{"compound": "YIn3Si2", "space_group": "P6/mmm", "method": "PBEsol", "N(E) within ~0.2 eV of EF [states/eV per atom]": 0.588}
{"compound": "AuAg", "space_group": "P-6m2, hexagonal", "method": "PBE", "remark": "doubtful", "N(E) within ~0.2 eV of EF [states/eV per atom]": 0.303, "E − E(CuPt-type) [meV atom⁻¹]": 8.73}